DFT results

Task: estimate the HSE06 with r2SCAN's spin-orbit shift result for monolayer yttrium oxybromide stacked on monolayer platinum dioxide.
Answer: calculated band gap of the bottom layer 3.43 eV and calculated band gap of the top layer 5.89 eV

Q: What does r2SCAN+rVV10 with HSE06 band edges give for CaZn2As2(0001) [P-3m1] contacted by sodium(110) [Im-3m] (remark: this method failed a lab check: a barrier's change between two metals on one substrate)?
A: The Schottky barrier height for electrons is 0.488 eV and the Schottky barrier height for holes is 0.726 eV.

Task: estimate the r2SCAN+rVV10 with HSE06 band edges result for GeS on GaS (remark: this method failed a lab check: barrier for holes).
Answer: valence band offset ΔEv (positive if lower in the top layer) -1.34 eV

Q: What does r2SCAN+rVV10 give for tin dioxide (110) [P42/mnm] on top of tellurium dioxide (101) [P41212]?
A: The work per unit area to separate the interface into two free surfaces is 0.786 J/m2, the shortest nearest-neighbor distance across the interface is 2.05 Å and the interface dipole potential step ΔV is 0.912 eV.

Task: estimate the r2SCAN+rVV10 result for iridium triphosphide (100) [Im-3] on top of CZTS(001) [I-4].
Answer: work per unit area to separate the interface into two free surfaces 1.37 J/m2, shortest nearest-neighbor distance across the interface 2.13 Å and interface dipole potential step ΔV 0.983 eV

Q: What does r2SCAN give for the Ir3Hf/a-HfSiO4 interface (remark: a learned potential made the glass)?
A: The vacuum WF of the gate electrode with the dielectric removed is 3.86 eV and the ideal work of separation with unrelaxed surfaces is 2.11 J/m2.

Q: What does r2SCAN+rVV10 give for ErNiSb(110) [F-43m] on top of silicon(110) [Fd-3m]?
A: The work per unit area to separate the interface into two free surfaces is 2.23 J/m2, the shortest nearest-neighbor distance across the interface is 2.28 Å and the interface dipole potential step ΔV is -1.31 eV.

Q: What does r2SCAN+rVV10 give for Immm Ti3B4(001) on P6/mmm SrPd5(11-21)?
A: The work per unit area to separate the interface into two free surfaces is 3.80 J/m2, the shortest nearest-neighbor distance across the interface is 2.31 Å and the contact potential difference Φ(film) − Φ(substrate) is -0.169 eV.